Simulation summary

* SnS-type GeSe monolayer, at +2% strain along the armchair axis with the other axis held, in a form with the polar displacement turned along the zigzag axis, on the polar form's lattice: r²SCAN (remark: not checked against measurements) energy measured from that of the polar phase 818.68 meV per 4-atom cell
* SnS-structured SnS in the monolayer limit, at -2% strain along the armchair axis with the other axis held, in a form with no polar shift, on the polar form's lattice: LDA (remark: not checked against measurements; it has no polar well) energy measured from that of the polar phase 0.00 meV per 4-atom cell
* SnS-type SnSe monolayer, at +2% biaxial strain, in a form with no polar shift, on the polar form's lattice: PBEsol (remark: not checked against measurements) energy measured from that of the polar phase 6.57 meV per 4-atom cell
* SnS-type GeS monolayer, at -2% strain along the armchair axis with the other axis held, in a form with no polar shift, on the polar form's lattice: PBEsol (remark: not checked against measurements) energy measured from that of the polar phase 59.90 meV per 4-atom cell
* SnS-type SnTe monolayer, at -2% strain along the zigzag axis with the other axis held, in a form with no polar shift, on the polar form's lattice: r2SCAN+rVV10 (remark: not checked against measurements) energy measured from that of the polar phase 10.94 meV per 4-atom cell